{"formula": "fluorinated silica glass (SiOF) at 7 at.% F (simulated as Si36F8O68)", "case": "reaction Si-F + HF → Si-F + HF of one molecule with one Si-F bond, one 1.58 Å bond taken as typical, bond lengths at the attacked Si: 1.58 Å to F and 1.60, 1.60, 1.61 Å to O, outgoing F attached to 1 Si", "xc": "transition-state theory on r2SCAN+rVV10", "remark": "not checked against measurements; the glass is a bond-switching model; no tunnelling or back reaction", "log10 of the prefactor in s⁻¹ (including the zero-point term, 25 °C)": 13.5, "log10 of the rate constant in s⁻¹ (once the molecule is beside the bond, 400 °C)": 1.1, "log10 of the rate per bond in s⁻¹ (in equilibrium with the gas at 1 bar, 400 °C)": -2.8, "log10 of the prefactor in s⁻¹ (including the zero-point term, 400 °C)": 12.7, "log10 of the rate constant in s⁻¹ (once the molecule is beside the bond, 900 °C)": 5.8, "log10 of the rate per bond in s⁻¹ (in equilibrium with the gas at 1 bar, 900 °C)": 0.8}
{"formula": "amorphous Si42C10O64 cell representing H-free SiOC with 9 at.% C", "case": "reaction Si-C + HF → Si-F + H-C of one molecule with one Si-C bond, one representative site: d(Si–C) = 1.89 Å, attacked Si neighbors 2 O + 2 C, leaving C neighbors 4 Si, ∠Si–C–Si = 82°, 112°, 120° from this bond", "xc": "transition-state theory on r2SCAN+rVV10", "remark": "not checked against measurements; the glass is a bond-switching model; no tunnelling or back reaction", "log10 of the prefactor in s⁻¹ (including the zero-point term, 25 °C)": 13.5, "log10 of the rate constant in s⁻¹ (once the molecule is beside the bond, 400 °C)": -4.1, "log10 of the rate per bond in s⁻¹ (in equilibrium with the gas at 1 bar, 400 °C)": -8.3, "log10 of the prefactor in s⁻¹ (including the zero-point term, 400 °C)": 12.4, "log10 of the rate constant in s⁻¹ (once the molecule is beside the bond, 900 °C)": 2.6, "log10 of the rate per bond in s⁻¹ (in equilibrium with the gas at 1 bar, 900 °C)": -2.3}
{"formula": "hydrogenated amorphous silicon carbonitride (a-SiCN:H, 39 at.% H, Si36N22C28H54 cell)", "case": "reaction Si-CH3 + HBr → Si-Br + CH4 of one molecule with one Si-CH3 bond, one site picked for a low-lying TS, d(Si–C) = 1.88 Å, attacked Si bound to 1 N + 3 C, leaving C to 3 H + 1 Si, ∠Si–C–X = 106°, 112°, 116°", "xc": "transition-state theory on r2SCAN+rVV10", "remark": "not checked against measurements; the glass is a bond-switching model; no tunnelling or back reaction", "log10 of the prefactor in s⁻¹ (including the zero-point term, 25 °C)": 13.1, "log10 of the rate constant in s⁻¹ (once the molecule is beside the bond, 400 °C)": 8.6, "log10 of the rate per bond in s⁻¹ (in equilibrium with the gas at 1 bar, 400 °C)": 0.6, "log10 of the prefactor in s⁻¹ (including the zero-point term, 400 °C)": 12.6, "log10 of the rate constant in s⁻¹ (once the molecule is beside the bond, 900 °C)": 10.1, "log10 of the rate per bond in s⁻¹ (in equilibrium with the gas at 1 bar, 900 °C)": 2.8}
{"formula": "Ga2O3 (amorphous)", "case": "reaction Ga-O + H2O → Ga-OH + H-O of one molecule with one Ga-O bond, attack at the Ga of one GaO4 unit, 1.82 Å bond taken as typical, leaving O shared by 3 Ga at 119° and 133° to this bond", "xc": "transition-state theory on r2SCAN+rVV10", "remark": "not checked against measurements; a learned potential made the glass; other bonds change too; the attacked bond doesn't fully break; no tunnelling or back reaction", "log10 of the prefactor in s⁻¹ (including the zero-point term, 25 °C)": 13.6, "log10 of the prefactor in s⁻¹ (including the zero-point term, 400 °C)": 13.4, "log10 of the prefactor in s⁻¹ (including the zero-point term, 900 °C)": 13.4}
{"formula": "OSG network (SiCOH) of composition Si30C10O55H30 with a third as many CH3 groups as silicon atoms", "case": "reaction Si-O + H2 → Si-H + H-O of one molecule with one Si-O bond, for one 1.63 Å Si–O bond chosen for its low-energy transition state, attacked Si coordinated by 4 O, leaving O by 2 Si, Si–O–Si angle 126°", "xc": "transition-state theory on r2SCAN+rVV10", "remark": "not checked against measurements; the glass is a bond-switching model; no tunnelling or back reaction", "log10 of the prefactor in s⁻¹ (including the zero-point term, 900 °C)": 9.3}
{"formula": "amorphous SiC:H with a hydrogen content of 42 at.% (simulation cell Si40C44H60)", "case": "reaction Si-C + H2 → Si-H + H-C of one molecule with one Si-C bond, at one representative 1.88 Å Si–C bond, attacked Si coordinated by 1 H and 3 C, leaving C by 2 H and 2 Si at 108°, 111° and 112° to that bond", "xc": "transition-state theory on r2SCAN+rVV10", "remark": "not checked against measurements; the glass is a bond-switching model; other bonds change too; no tunnelling or back reaction", "log10 of the prefactor in s⁻¹ (including the zero-point term, 25 °C)": 12.4, "log10 of the rate constant in s⁻¹ (once the molecule is beside the bond, 400 °C)": -7.2, "log10 of the rate per bond in s⁻¹ (in equilibrium with the gas at 1 bar, 400 °C)": -14.3, "log10 of the prefactor in s⁻¹ (including the zero-point term, 400 °C)": 12.0, "log10 of the rate constant in s⁻¹ (once the molecule is beside the bond, 900 °C)": 0.8, "log10 of the rate per bond in s⁻¹ (in equilibrium with the gas at 1 bar, 900 °C)": -5.4}
{"formula": "Hf2Si2O5N2 (amorphous)", "case": "reaction Hf-N + NH3 → Hf-NH2 + H-N of one molecule with one Hf-N bond, attack on Hf bonded to 5 O and 1 N at one representative 2 Å bond, leaving N bonded to 2 Si and 1 Hf, its other bonds at 100° and 139° to the attacked one", "xc": "transition-state theory on r2SCAN+rVV10", "remark": "not checked against measurements; a learned potential made the glass; other bonds change too; includes the molecule's move from another atom, where it may react more easily; the attacked bond doesn't fully break; a higher saddle may lie on the way; no tunnelling or back reaction", "log10 of the prefactor in s⁻¹ (including the zero-point term, 25 °C)": 14.8, "log10 of the prefactor in s⁻¹ (including the zero-point term, 400 °C)": 13.7, "log10 of the prefactor in s⁻¹ (including the zero-point term, 900 °C)": 13.4}
{"formula": "porous organosilicate glass (SiCOH) with a CH3:Si ratio of 2:3 (Si27C18O45H54 model)", "case": "reaction Si-CH3 + NH3 → Si-NH2 + CH4 of one molecule with one Si-CH3 bond, one site picked for a low-lying TS, d(Si–C) = 1.84 Å, attacked Si bound to 3 O + 1 C, leaving C to 3 H + 1 Si, ∠Si–C–X = 109°, 112°, 112°", "xc": "transition-state theory on r2SCAN+rVV10", "remark": "not checked against measurements; the glass is a bond-switching model; no tunnelling or back reaction", "log10 of the prefactor in s⁻¹ (including the zero-point term, 25 °C)": 12.6, "log10 of the rate constant in s⁻¹ (once the molecule is beside the bond, 400 °C)": -5.3, "log10 of the rate per bond in s⁻¹ (in equilibrium with the gas at 1 bar, 400 °C)": -9.0, "log10 of the prefactor in s⁻¹ (including the zero-point term, 400 °C)": 11.4, "log10 of the rate constant in s⁻¹ (once the molecule is beside the bond, 900 °C)": 1.4, "log10 of the rate per bond in s⁻¹ (in equilibrium with the gas at 1 bar, 900 °C)": -2.7}
{"formula": "SiO2 (amorphous)", "case": "reaction Si-O + CH3OH → Si-OCH3 + H-O of one molecule with one Si-O bond, for one 1.63 Å Si–O bond chosen for its low-energy transition state, attacked Si coordinated by 4 O, leaving O by 2 Si, Si–O–Si angle 125°", "xc": "transition-state theory on r2SCAN+rVV10", "remark": "not checked against measurements; a learned potential made the glass; no tunnelling or back reaction", "log10 of the prefactor in s⁻¹ (including the zero-point term, 900 °C)": 13.3}
{"formula": "Si2N2O (amorphous)", "case": "reaction Si-O + HBr → Si-Br + H-O of one molecule with one Si-O bond, a single typical 1.64 Å bond between the attacked Si (bound to 1 O, 3 N) and the leaving O (bound to 2 Si, bond angle 126°)", "xc": "transition-state theory on r2SCAN+rVV10", "remark": "not checked against measurements; a learned potential made the glass; the highest of 2 saddles; rough, as the saddle's unstable mode wasn't resolved; no tunnelling or back reaction", "log10 of the prefactor in s⁻¹ (including the zero-point term, 900 °C)": 11.9}
{"formula": "amorphous SiO2 with one OH group to six Si (modelled as Si36O75H6)", "case": "reaction Si-OH + HCl → Si-Cl + H2O of one molecule with one Si-OH bond, at one 1.62 Å bond picked as typical, with the attacked Si bonded to 4 O, and the leaving O to 1 H and 1 Si at an angle of 114° to the bond", "xc": "transition-state theory on r2SCAN+rVV10", "remark": "not checked against measurements; the glass is a bond-switching model; the highest of 2 saddles; no tunnelling or back reaction", "log10 of the prefactor in s⁻¹ (including the zero-point term, 25 °C)": 10.8, "log10 of the rate constant in s⁻¹ (once the molecule is beside the bond, 400 °C)": 1.2, "log10 of the rate per bond in s⁻¹ (in equilibrium with the gas at 1 bar, 400 °C)": -2.7, "log10 of the prefactor in s⁻¹ (including the zero-point term, 400 °C)": 11.7, "log10 of the rate constant in s⁻¹ (once the molecule is beside the bond, 900 °C)": 6.0, "log10 of the rate per bond in s⁻¹ (in equilibrium with the gas at 1 bar, 900 °C)": 0.7}
{"formula": "organosilicate glass (SiCOH) with 25% of the bridging O atoms replaced by CH2 (Si32C16O48H32 supercell)", "case": "reaction Si-O + NH3 → Si-NH2 + H-O of one molecule with one Si-O bond, one bond chosen as representative, 1.62 Å long, coordination 4 O at the attacked Si and 2 Si at the leaving O, angle at that O 136°", "xc": "transition-state theory on r2SCAN+rVV10", "remark": "not checked against measurements; the glass is a bond-switching model; no tunnelling or back reaction", "log10 of the prefactor in s⁻¹ (including the zero-point term, 25 °C)": 14.6, "log10 of the rate constant in s⁻¹ (once the molecule is beside the bond, 400 °C)": -3.3, "log10 of the rate per bond in s⁻¹ (in equilibrium with the gas at 1 bar, 400 °C)": -10.3, "log10 of the prefactor in s⁻¹ (including the zero-point term, 400 °C)": 13.4, "log10 of the rate constant in s⁻¹ (once the molecule is beside the bond, 900 °C)": 3.5, "log10 of the rate per bond in s⁻¹ (in equilibrium with the gas at 1 bar, 900 °C)": -3.6}